{"formula": "cubic ScN", "case": "uniaxially strained by +1.2% along [110]", "xc": "DFT-LDA", "density of states within about 0.2 eV of the Fermi level [states/eV per atom]": 0.036, "energy relative to the unstrained cell [meV/atom]": 1.898, "uniaxial stress, positive in tension [GPa]": 4.869}
{"formula": "FeNi2", "sg": "I4/mmm", "xc": "MS2", "density of states within about 0.2 eV of the Fermi level [states/eV per atom]": 0.586, "mean Fermi velocity [10⁵ m/s]": 4.871, "spin polarisation near the Fermi level [%]": -49.07, "largest spin moment on one atom [μB]": 2.743}